Q: What does r²SCAN give for Rb2Mo(IO3)6 (space group R-3)?
A: The density is 4.97 g/cm³.

Q: What does r²SCAN give for Ca3Pt3Al (space group Cmcm, #63)?
A: The interband ε2 (3 eV) is 7.9 and the interband ε2 (5 eV) is 6.0.